First-principles data

Task: estimate the HSE06@PBE result for GaP (gallium monophosphide) in I-4m2 ((001) biaxial strain, ε∥ = +2.4%).
Answer: calculated largest energy gap near the Fermi level 2.007 eV and calculated energy gap between occupied and unoccupied states 2.007 eV
Experimentally, unstrained GaP (phase not stated) has a band gap of 2.25 eV (300 K, thermal band gap).

Task: estimate the DFT-LDA result for Al substituting for Si (site 4 of 5) in GeSi5N8 in Pm (1 in 10) (remark: doubtful: the moment doesn't fit the electron count, so bands are partly filled on this k-mesh).
Answer: total magnetic moment per cell 0.627 Bohr magnetons and highest spin magnetic moment among all atomic sites 0.166 Bohr magnetons

Q: What does GGA-PBE give for a 2D form of SnGePBr?
A: The valence band maximum below the vacuum level is 5.17 eV.

Task: estimate the GGA-PBE result for a film, in (001) orientation, of SnO2 (tin(IV) oxide) (approximately 8 Å thick).
Answer: EA 6.47 eV